Task: estimate the PBEsol result for the (100) surface of FeIr2Ni [I-4m2] (7.3 Å film).
Answer: work function φ 5.13 eV

Q: What does r²SCAN+SOC give for the (10-10) face of LaIr [P63/mmc, no. 194] (t_film = 7.7 Å)?
A: The work function φ is 2.05 eV.

Task: estimate the HSE06 result for the (100) face of Ca2Pd2Cu [Fdd2, no. 43] (t_film = 4.8 Å).
Answer: work function φ 3.16 eV

Q: What does HISS give for the (100) face of Pd7AlGe2 [I4/mmm, no. 139] (t_film = 4.0 Å)?
A: The work function φ is 4.61 eV.

Q: What does r²SCAN+rVV10 give for the (100) surface of Ti5In2Bi [I4/mmm] (6.3 Å film)?
A: The work function φ is 4.19 eV.

Task: estimate the HSE06 result for a (10-10) thin film of Sc6Zr2Ag (ca. 15 Å thick, in the ordered crystal's own setting).
Answer: work function φ 3.68 eV

Task: estimate the PBEsol result for the (0001) face of Ti4Nb3Pt2 [P-3m1, no. 164] (t_film = 8.4 Å).
Answer: work function φ 3.55 eV

Q: What does HSE12s give for a (0001) film of Sc6Sn2O (about 10 Å thick (on the ordered crystal's own axes), with Y for the outermost Sc)?
A: The work function φ is 3.40 eV.

Q: What does PBEsol give for a (001) thin film of ZrWSi (~8 Å thick, indexed on the ordered crystal's axes, outermost Zr replaced by Hf)?
A: The work function φ is 4.40 eV.

Q: What does WC give for the (010) face of Pt5AgZn6 [Cmmm, no. 65] (t_film = 12.0 Å)?
A: The work function φ is 4.69 eV.

Q: What does r2SCAN give for the (110) surface of La9Ga4 [I4/m] (8.6 Å film)?
A: The work function φ is 2.95 eV.

Q: What does r2SCAN give for the (10-10) face of La6RhSn2 [P-62m, no. 189] (t_film = 22.0 Å)?
A: The work function φ is 2.47 eV.

Task: estimate the BLYP result for the (100) face of W2IrRh [I4/mmm, no. 139] (t_film = 9.7 Å).
Answer: work function φ 3.94 eV

Q: What does r2SCAN give for the (110) face of Nb5Mo3 [P4/mmm, no. 123] (t_film = 4.5 Å)?
A: The work function φ is 4.45 eV.

Q: What does HSE06 give for the (10-10) face of Pd6SnSb2 [P-62m, no. 189] (t_film = 12.9 Å)?
A: The work function φ is 4.64 eV.

Q: What does LDA give for the (101) face of ZrNi2Ge3 [I4/mmm, no. 139] (t_film = 7.7 Å)?
A: The work function φ is 4.78 eV.